Simulation summary

1. W(CH$_3$)$_6$ (g) + 3 CH$_3$CH(CH$_3$)OH (g) = W (s) + 3 CH$_3$C(CH$_3$)O (g) + 6 CH$_4$ (g): r2SCAN+rVV10//rev-vdW-DF2 (remark: this method missed its lab check, putting depositions too far uphill) electronic reaction energy -4.93 eV, reaction free energy with each gas at 1 bar (200 °C) -8.60 eV, reaction free energy with each gas at 1 bar (300 °C) -9.29 eV, reaction free energy with each gas at 1 bar (400 °C) -9.97 eV
2. the reaction NiCp(NO)(g) + 22/5 O2(g) → Ni(s) + 4 CO2(g) + CO(g) + 17/10 H2(g) + 1/2 N2(g) + 4/5 H2O(g): r2SCAN+rVV10//rev-vdW-DF2 (remark: this method missed its lab check, putting depositions too far uphill) electronic reaction energy -18.89 eV, reaction free energy with each gas at 1 bar (200 °C) -20.68 eV, reaction free energy with each gas at 1 bar (300 °C) -21.01 eV, reaction free energy with each gas at 1 bar (400 °C) -21.34 eV